## intermetallic La₃CoAl₃Sn₂ (P31m, #157), neutral tin vacancy defect, 27 atoms per supercell
r²SCAN results
mean radial displacement of the defect's first coordination shell (positive outward): -0.034 Å
displacement d_max of the most displaced host atom: 0.122 Å

## intermetallic TiTa(100) (Cmmm, #65), 6.9 Å thick film
r²SCAN+SOC results
calculated band gap Eg: 0.00 eV

## ordered Hf₀.₈Zr₀.₂C(110) (I4/mmm, #139), 6.9 Å thick film
HSE12s results
workfunction: 3.86 eV

## GaIn₅P₂Sb₄ (Cm, #8)
PET-MAD-S 1.6 (machine-learned potential) results
G_Hill: 24.06 GPa
Hill-averaged Young's modulus: 62.02 GPa
frequency of the highest optical mode at Γ in the computed cell: 308.8 cm^-1
Poisson's ratio (Voigt–Reuss–Hill average): 0.289
empirically predicted hardness HV: 3.633 GPa
longitudinal sound velocity vl (polycrystalline): 3.876 km s⁻¹

## intermetallic MgHfZr₆ (P4/mmm, #123)
r²SCAN results
density of states within about 0.4 eV of the Fermi energy: 1.158 states/eV per atom

## magnesium sulfide (MgS) (Pmmn, #59), bismuth on the magnesium site (site 2 of 2), site fraction 1/24
evGW0@r²SCAN results
calculated largest Eg near the Fermi energy: 2.211 eV
calculated E_LUMO − E_HOMO: 2.211 eV

## Cd₄Hg₂S₅Se (P3m1, #156)
HSE06 results
calculated largest Eg near the Fermi energy: 0.850 eV
calculated E_LUMO − E_HOMO: 0.850 eV

## intermetallic Ru₂Pt₂NiAl₅ (P4/mmm, #123)
optPBE-vdW results
calculated band gap Eg: 0.00 eV

## intermetallic Pd₆Au₅In(001) (Immm, #71), 18.7 Å thick film
mBEEF results
remark: doubtful: it includes the strain energy of another functional's geometry
surface energy σ: 1.15 J m-2

## ordered Hg₀.₂₅Mg₀.₅Cd₀.₂₅Te (Cm, #8)
PBEsol results
electron effective mass m*: 0.06 m_e

## BeZnTe₂ (beryllium zinc telluride) (I4̄2d, #122), (110) slab, 8.3 Å thick film
r²SCAN results
surface energy σ: 0.37 J m-2

## intermetallic NbPd₂Al₃(101) (P4/mmm, #123), 14.1 Å thick film
r²SCAN+SOC results
calculated band gap Eg: 0.00 eV

## IrPtSi (F-43m), neutral Si interstitial, 48-atom cell
PBEsol results
density of states within about 0.4 eV of the Fermi energy: 0.238 states/eV per atom

## RbZnP (rubidium zinc phosphide) (P6₃/mmc, #194)
PBEsol+U results
electron effective mass m*: 0.13 m_e

## intermetallic RhAuIn₄, film, in (101) orientation,, thickness ≈ 7 Å, indexed as {111} in the underlying cubic cell, Ga substituted for the outermost In
PBEsol results
calculated band gap Eg: 0.00 eV

## BiS₂Sb₃Te₄ (Pm, #6), 2D form, 1 monolayer
rev-vdW-DF2 results
calculated band gap Eg: 0.75 eV

## Hf₂ZrW₃N₆ (hafnium zirconium tungsten nitride) (P3, #143)
PET-MAD-S 1.6 (machine-learned potential) results
isotropic aggregate VS: 3.466 km s⁻¹
elastic-constant Debye temperature TD: 506.7 K

## Mn₃PtN (manganese platinum nitride) (P4̄m2, #115), neutral platinum-on-manganese antisite defect (site 2 of 2), 40-atom simulation cell, with respect to the elemental phases
r²SCAN results
defect formation energy: 0.94 eV

## ordered In₀.₅Ga₀.₅S (P6₃mc, #186)
PET-OMAD-S+D3(BJ) (machine-learned potential) results
bulk modulus B0: 41 GPa

## intermetallic Sc₃Ir₂CoSn₃ (P6̄2m, #189), neutral scandium vacancy defect, 27 atoms per supercell
r²SCAN results
mean radial displacement of the defect's first coordination shell (positive outward): -0.034 Å
displacement d_max of the most displaced host atom: 0.224 Å

## intermetallic Pd₈Cu₂In(001) (C2/m, #12), 11.8 Å thick film
HSEsol results
remark: doubtful: it includes the strain energy of another functional's geometry
surface energy σ: 1.82 J m-2

## ordered In₀.₈Ga₀.₂P(100) (I4̄, #82), 18.3 Å thick film
HSE03 results
E_vac − E_CBM: 3.27 eV

## ordered Ga₀.₇₅Al₀.₂₅P₀.₅As₀.₅ (P4̄m2, #115), tellurium on the arsenic site, site fraction 1/8
optB88-vdW results
calculated largest Eg near the Fermi energy: 1.025 eV
calculated E_LUMO − E_HOMO: 0.000 eV

## BaBS3 (P1), Y substituting for Ba (10-fold site), 1 in 6
r²SCAN results
unit cell dimension a: 4.330 Å
b-axis length: 6.729 Å
c-axis lattice parameter: 9.201 Å
average of the 10 shortest interatomic distances from the doping site: 2.970 Å
relative change in volume per atom: -5.090 %

## CaFeO₅Sb (C2/c, #15), cadmium on the iron site, site fraction 1/4
DSH results
calculated E_LUMO − E_HOMO: 1.750 eV
total magnetic moment per cell: 6 Bohr magnetons
maximum site-projected spin moment: 4.217 Bohr magnetons

## CN₂O₃Ti₆ (C2/m, #12)
MACE-MPA-0 (machine-learned potential) results
formation energy from the elements: -2.11 eV per atom

## intermetallic Mn₃Ir (Pm3̄m, #221), neutral manganese-on-iridium antisite defect, supercell of 32 atoms, under manganese-rich conditions
PBEsol results
defect formation energy: 0.15 eV

## Bi₃SbTe₆ (P2₁/m, #11)
HISS results
electron effective mass m*: 0.18 m_e

## Zr4TeSe3 (Pmm2)
SevenNet-0 (machine-learned potential) results
elastic-constant Debye temperature TD: 305.2 K

## ordered Cd₀.₂₅Zn₀.₇₅Se₀.₅Te₀.₅ (R3m, #160), neutral selenium vacancy defect (next to 4 Zn), 32-atom simulation cell, with respect to the elemental phases
r²SCAN+SOC results
remark: doubtful: it includes the strain energy of another functional's geometry
defect formation energy: 3.63 eV

## Mg2C3 (Pnnm), Ni substituting for Mg, 12.5% Ni
PBEsol+DMFT results
max. long-lived d moment (PM state): 0.730 Bohr magnetons
max. d-shell μ_inst: 1.079 Bohr magnetons

## SrGe2 (Pnma)
r²SCAN results
formation energy from the elements: -0.56 eV per atom